Q: What does PET-OMat-S (machine-learned potential) give for SnGe₄ (R3m)?
A: The enthalpy of formation is 0.04 eV/atom.

Q: What does PBE0+SOC give for KC₂N₂I (C2/m)?
A: The computed Eg is 6.08 eV.

Q: What does DFT-r2SCAN give for CuHg₂GaS₄ (I4̄)?
A: The shear modulus (VRH average) is 24.08 GPa, the modulus of elasticity (Hill average) is 64.83 GPa, the elastic tensor component C11 is 91.60 GPa, the elastic tensor component C12 is 62.03 GPa and the elastic tensor component C13 is 60.07 GPa.

Task: estimate the DFT-HSE06 result for Sc₄In₂C (I4/mmm) (remark: doubtful: it includes the strain energy of another functional's geometry).
Answer: enthalpy of formation -0.55 eV/atom

Task: estimate the DFT-HSE06 result for ZnZrO₃ (R3̄) (on the lattice of ZnTiO3).
Answer: computed Eg 5.55 eV

Task: estimate the DFT-PBEsol result for Au₂ZnCl₄ (I4̄2m).
Answer: average volume per atom 26.2 A^3/atom

Task: estimate the DFT-PBEsol result for ZrNiSb (P63mc).
Answer: in-plane ρλ product 64.37 10⁻¹⁶ Ω m², c-axis resistivity–mean free path product 10.83 10⁻¹⁶ Ω m², Poisson's ratio (Hill) 0.276, polycrystalline longitudinal elastic wave velocity vl 5.008 km s⁻¹, transverse sound velocity vt of the polycrystalline aggregate 2.784 km s⁻¹ and Debye temperature derived from elastic moduli 353.8 K

Q: What does DFT (LDA) give for BaPt₄Cd (F4̄3m) (+2% biaxial strain in the (001) plane)?
A: The average volume per atom is 18.9 A^3/atom.